Simulation summary

## C22H36N2O8S2 [P-1]
HSE06 hybrid DFT results
computed band gap: 4.0 eV